Ag2SiTe3 [P21/c]; r2SCAN+rVV10; electron density of states mass 1.5 m_e; effective density of conduction states at 300 K 4.5e+19 per cm³; distance to the next conduction band 0.18 eV; hole mass 0.71 m_e; hole density of states mass 1.3 m_e; effective density of valence states at 300 K 3.9e+19 per cm³
Na3TcO5 [P3121]; r2SCAN; mean Bader charge (Na) 0.89 e; mean Bader charge (Tc) 2.64 e; mean Bader charge (O) -1.06 e
MgAl [Pmma]; r2SCAN; quadrupole coupling size (Al) 1.16 MHz; highest NQR line (Al) 0.325 MHz
Ni4CuAl5 [P4/mmm]; r2SCAN; field gradient Vzz (Cu) -0.25 ×10²¹ V/m²; field gradient's asymmetry (Cu) 0.00; quadrupole coupling size (Cu) 1.31 MHz; highest NQR line (Cu) 0.655 MHz
Ni3Pt [P4/mmm]; r2SCAN; mean interband ε2 from 800 to 2500 nm 39
C3H10ClN3S [P-1]; r2SCAN+rVV10; electron mass (at 5° from [11−1]) 2.9 m_e; electron mass (at 15° from [111]) 3.1 m_e; electron mass (at 15° from [1−10]) 8.2 m_e
(NH4)4P4S8·2H2O [Pbam]; r2SCAN+rVV10; field gradient Vzz (P) -0.82 ×10²¹ V/m²; field gradient's asymmetry (P) 0.46; field gradient Vzz (O) -14.6 ×10²¹ V/m²; field gradient's asymmetry (O) 0.76; quadrupole coupling size (O) 9.01 MHz; highest NQR line (O) 2.48 MHz
NdOsO4 [Pna21]; r2SCAN (remark: 4f levels left out; 4f moments left out); gap slope with pressure 0.7 meV/GPa; theoretical gap slope with log volume -0.13 eV; theoretical least direct gap slope with log volume -0.27 eV; log moment slope with log volume 0.26; hydrostatic bulk modulus 172 GPa
PbFe2(P2O7)2 [P-1]; r2SCAN+U; electron density of states mass 7.5 m_e; effective density of conduction states at 300 K 5.1e+20 per cm³; distance to the next conduction band of its spin 0.08 eV; distance to the conduction bottom of the other spin 0.17 eV; hole mass 4.1 m_e; hole density of states mass 3.4 m_e
BaUTe4 [C2/m]; r2SCAN+rVV10; sizes of spin moments (with spin-orbit coupling, U) 2.19 μB; net spin moment (with spin-orbit coupling) 2.11 μB per formula unit
Ba122 [I4/mmm]; r2SCAN; magnetic moment 0.00 μB per atom
Cs3Rb3AlF8 [R-3m]; r2SCAN; quadrupole coupling size (Rb) 22.3 MHz; highest NQR line (Rb) 11.1 MHz; field gradient Vzz (Al) 0.08 ×10²¹ V/m²; field gradient's asymmetry (Al) 0.00; quadrupole coupling size (Al) 0.282 MHz; highest NQR line (Al) 0.085 MHz